monoclinic ZrTi₃V₂C₆ in C2/m, No. 12 by HISS → density of states N(E) averaged over approximately E_F ± 0.4 eV 0.238 states/eV per atom
tetragonal TaWGeSi₃ in P4mm, No. 99, substitutional Nb impurity at the W site (Nb(W)), 1 of 4 replaced by HSEsol+SOC → density of states N(E) averaged over approximately E_F ± 0.4 eV 0.205 states/eV per atom
ScNb2Rh9 in P4/mmm, neutral Nb-on-Rh antisite (site 4 of 4), 48-atom cell by BEEF-vdW → density of states N(E) averaged over approximately E_F ± 0.4 eV 0.780 states/eV per atom
MgPt2Al in I4/mmm, Ag substituting for Mg, 1 in 8 by PBEsol → density of states N(E) averaged over approximately E_F ± 0.4 eV 0.250 states/eV per atom